First-principles data

| compound | theory | remark | n(633 nm) |
|---|---|---|---|
| melt-quenched amorphous B5N18Si77 (mass density 2.387 g cm⁻³) | r²SCAN with HSE06's shift | a learned potential made the glass; this method failed a lab check: refractive index | 3.839 |
| amorphous Ga41Sn34Zn25 oxide | r²SCAN with HSE06's shift | a learned potential made the glass | 1.989 |
| melt-quenched amorphous C31H30Si39 (mass density 1.987 g cm⁻³) | r²SCAN with HSE06's shift | a learned potential made the glass; this method failed a lab check: refractive index | 2.250 |
| melt-quenched amorphous In2O3–Ga2O3–SnO2–ZnO (31.6 mol% In2O3, 18.8 mol% Ga2O3, 31.6 mol% SnO2, 18 mol% ZnO) | r²SCAN with HSE06's shift | a learned potential made the glass | 2.052 |
| amorphous Zn42Sn27Ge18Al13 oxide | r²SCAN with HSE06's shift | a learned potential made the glass | 1.947 |
| melt-quenched amorphous In2O3–SnO2–MgO (28.2 mol% In2O3, 38.5 mol% SnO2, 33.3 mol% MgO) | r²SCAN with HSE06's shift | a learned potential made the glass | 2.025 |
| melt-quenched amorphous In2O3-ZnO-Al2O3 (molar ratio 71.2:19.8:9) | r²SCAN with HSE06's shift | a learned potential made the glass | 2.108 |
| amorphous Sn41Zn36Mg23 oxide | r²SCAN with HSE06's shift | a learned potential made the glass | 1.990 |
| melt-quenched amorphous Ga2O3–SnO2 (37 mol% Ga2O3, 63 mol% SnO2) | r²SCAN with HSE06's shift | a learned potential made the glass | 2.006 |
| amorphous Sn55In45 oxide | r²SCAN with HSE06's shift | a learned potential made the glass | 2.110 |
| melt-quenched amorphous ZnO-WO3 (molar ratio 80:20) | r²SCAN with HSE06's shift | a learned potential made the glass | 2.001 |
| melt-quenched amorphous H28N6Si66 (mass density 2.152 g cm⁻³) | r²SCAN with HSE06's shift | a learned potential made the glass; this method failed a lab check: refractive index | 3.358 |
| melt-quenched amorphous ZnO-Ga2O3-SiO2 (molar ratio 83.7:8.7:7.6) | r²SCAN with HSE06's shift | a learned potential made the glass | 1.958 |
| melt-quenched amorphous Si0.7Ba0.2La0.1O1.36N0.26 | r²SCAN with HSE06's shift | a learned potential made the glass | 1.718 |
| amorphous Si55C24H21 at 2.424 g/cm³ | r²SCAN with HSE06's shift | a learned potential made the glass; this method failed a lab check: refractive index | 3.255 |
| amorphous Zn42In35Sn23 oxide | r²SCAN with HSE06's shift | a learned potential made the glass | 2.122 |
| melt-quenched amorphous In2O3-doped SnO2 (22 mol% In2O3) | r²SCAN with HSE06's shift | a learned potential made the glass | 2.093 |
| amorphous Si78H22 at 2.163 g/cm³ | r²SCAN with HSE06's shift | a learned potential made the glass; this method failed a lab check: refractive index | 3.789 |
| melt-quenched amorphous In2O3-ZnO (35.1 mol% In2O3, balance ZnO) | r²SCAN with HSE06's shift | a learned potential made the glass | 2.170 |
| melt-quenched amorphous C11H24N27Si38 (mass density 2.202 g cm⁻³) | r²SCAN with HSE06's shift | a learned potential made the glass; this method failed a lab check: refractive index | 2.030 |
| melt-quenched amorphous ZnO–Ga2O3–SnO2 (59.3 mol% ZnO, 23.5 mol% Ga2O3, 17.3 mol% SnO2) | r²SCAN with HSE06's shift | a learned potential made the glass | 1.982 |
| melt-quenched amorphous ZnO-In2O3-SnO2 (25.3 mol% SnO2 and 20.5 mol% In2O3, balance ZnO) | r²SCAN with HSE06's shift | a learned potential made the glass | 2.105 |
| melt-quenched amorphous ZnO-SnO2 (30 mol% SnO2, balance ZnO) | r²SCAN with HSE06's shift | a learned potential made the glass | 2.084 |
| melt-quenched amorphous SiO2–La2O3 (83 mol% SiO2, 17 mol% La2O3) | r²SCAN with HSE06's shift | a learned potential made the glass | 1.666 |
| amorphous In62Al24Sn14 oxide | r²SCAN with HSE06's shift | a learned potential made the glass | 2.006 |
| melt-quenched amorphous SnO2-ZnO-In2O3 (31.9 mol% ZnO and 6.4 mol% In2O3, balance SnO2) | r²SCAN with HSE06's shift | a learned potential made the glass | 2.087 |
| melt-quenched amorphous C41Si39N13O7 (mass density 2.547 g cm⁻³) | r²SCAN with HSE06's shift | a learned potential made the glass; this method failed a lab check: refractive index | 2.711 |
| melt-quenched amorphous SnO2–In2O3–Ga2O3–ZnO (50.3 mol% SnO2, 15.5 mol% In2O3, 13.5 mol% Ga2O3, 20.6 mol% ZnO) | r²SCAN with HSE06's shift | a learned potential made the glass | 2.049 |
| melt-quenched amorphous ZnO–In2O3–Al2O3 (57.1 mol% ZnO, 27.9 mol% In2O3, 15 mol% Al2O3) | r²SCAN with HSE06's shift | a learned potential made the glass | 1.995 |
| melt-quenched amorphous In2O3-SnO2-Ga2O3 (42.5 mol% SnO2 and 11 mol% Ga2O3, balance In2O3) | r²SCAN with HSE06's shift | a learned potential made the glass | 2.095 |
| melt-quenched amorphous ZnO–SnO2–Ga2O3 (70.5 mol% ZnO, 25.9 mol% SnO2, 3.6 mol% Ga2O3) | r²SCAN with HSE06's shift | a learned potential made the glass | 2.066 |
| melt-quenched amorphous SnO2–ZnO–HfO2 (68 mol% SnO2, 23 mol% ZnO, 9 mol% HfO2) | r²SCAN with HSE06's shift | a learned potential made the glass | 2.063 |